Calculated properties

HfTi3O8 [R-3m] by DFT-PBEsol → electron effective mass m* 0.91 mₑ
ordered Sc0.4In0.2Al0.4N [No. 166] by DFT-r2SCAN → electron effective mass m* 0.46 mₑ
CdCl6Cs2Pb [No. 123], (001) biaxial strain, ε = -0.5% by DFT-PBEsol → electron effective mass m* 0.38 mₑ
La4O9Y2 [No. 12], (100) biaxial strain, ε = -2.25% by DFT-PBEsol → electron effective mass m* 1.18 mₑ